First-principles data

[DFT-HSE06] OsPS (space group P21/c): calculated band gap = 1.67 eV